Within PBE+D3(BJ), a nanosheet of Sb4As3Br3 (space group C2/m, no. 12) (2 layers) is found to have a work function φ of 4.87 eV. A film with its surfaces parallel to the (101) planes of Al2Cu (about 10 Å thick, with Ru for the outermost Cu) was studied in PBEsol, where its work function φ equals 4.67 eV. The (11-20) surface of KCrS2 (space group R-3m) (3.6 Å film) was studied in LDA, where its work function φ equals 3.23 eV. The (111) surface of FeCo3 (space group Pm-3m) (8.0 Å film) was studied in r2SCAN, where its work function φ equals 5.16 eV. Within revPBE, the (100) surface plane of IrSbS (space group Pmn2_1, no. 31) (7.7 Å film) is found to have a work function φ of 4.64 eV. The (100) surface plane of KHg2 (space group Imma, no. 74) (10.2 Å film) was studied in BLYP, where its work function φ equals 2.75 eV. Experiment gives CoSi2 (Fm-3m) a work function of 4.4 eV (approximate mid-value of reported values). Within RPBE, the (111) surface plane of fluorite-type CoSi2 (space group Fm-3m, no. 225) (18.4 Å film) is found to have a work function φ of 5.00 eV. In the lab, NbN (phase not stated) shows a work function of 3.92 eV. The (110) surface plane of NbN (space group I4_1md, no. 109) (4.1 Å film) was studied in TPSS, where its work function φ equals 2.70 eV.